Computed values

Calculations on the reaction Ir(MeCp)(chd)(g) + 12 (CH3)2NNH2(g) → Ir(s) + 12 CH3NCH2(g) + 12 HCN(g) + 39/2 H2(g) (chd: 1,3-cyclohexadiene) with ωB97M(2) with measured sublimation enthalpies (remark: the same calculation in ωB97M-V missed its lab check) yield a ΔH(298 K) of reaction of 15.91 eV.

With PBEsol, we obtain for Ir self-diffusion along the coincidence interface of Ir(111) with TiN(001) (matched at 16:11 surface cells, rotated by 4.3°, TiN strained by 3.6% and 0.3%) (remark: the same calculation in r2SCAN missed its lab check; an idealized interface) an Ir vacancy formation energy of 1.40 eV and an Ir self-interstitial atom formation energy of 3.68 eV.